First-principles data

r²SCAN+rVV10 run on tetragonal In₂SbTe (P4/mmm) finished: elastic shear modulus = 29 GPa, elastic modulus = 75 GPa
HSE06 run on cubic In₆PtGe₂O₉ (Fm3̄m) finished: calculated minimum vertical gap between the valence and conduction bands = 2.63 eV
HSEsol run on tetragonal Be₄CdTe₅ (I4̄) finished: formation energy per atom = -0.48 eV atom⁻¹
PBEsol, with HSE06's band energies run on MgCd3S4 (P-43m) finished: ambipolar mobility μ_a = 41 cm² V⁻¹ s⁻¹
HSE06 run on orthorhombic GaLiGeO₄ (Imma) finished: magnetic moment = 0.00 μB per atom
r2SCAN run on monoclinic Al₂Ho₂Ge₃ (311) (C2/m) finished: E_vac − E_F = 4.00 eV
r2SCAN run on orthorhombic Ta₂AsO₆F (Imma) finished: D_calc = 6.62 g/cm³, E_compound − E_competing phases = 315 meV/atom, cohesive energy per atom = 6.03 eV atom⁻¹
r2SCAN run on orthorhombic InCuTi (Cmcm) finished: ⟨σ_abs⟩/V over the 400–700 nm band for a small sphere in H₂O = 14.5 μm² per μm³
r²SCAN, of the electrons alone, at long wavelengths run on monoclinic GaCsS₃ (P2₁/c) finished: linear birefringence = 0.225, refr. index = 1.923
perturbation theory (r²SCAN) run on orthorhombic GaZnAgS₃ (C222₁), temperature: 600, bands: hse06, carriers: holes, doping: 19 finished: electronic dielectric constant supplied to AMSET = 6.0
r2SCAN run on MnPt7 (Fm-3m) finished: largest atomic magnetic moment = 4.20 μ_B, magnetic polarization J = 0.00 T, absolute spin polarisation at the Fermi level = 0.00 %, FM stabilisation energy against the most favourable competing order = -46 meV per magnetic atom
r2SCAN run on tetragonal In₂GeS (102) (I4̄2d) finished: surface formation energy = 0.56 J m-2
Meep, on r²SCAN run on trigonal CrZrAs₂ (P3̄m1) finished: wire grid polarizer contrast ratio at 365 nm = 25.6 dB, wire-grid polarizer transmittance at 365 nm = 66 %
an optimally tuned hybrid (PBE-based) run on orthorhombic AlGa₂N₃ (Cmc2₁) finished: tuned short-range Hartree–Fock exchange fraction = 26.8 %, spatial spread of the Wannier orbital on which the hybrid functional is tuned = 1.39 Å²
HSE06 run on wulfenite (MoPbO₄) finished: maximum directional lattice thermal conductivity κ_lat at T = 300 K (BTE with HSE06 force constants) = 0.92 W m⁻¹ K⁻¹
r2SCAN run on orthorhombic AgGeON (011) (Pmc2₁) (remark: may be polar) finished: surface formation energy = 0.98 J m-2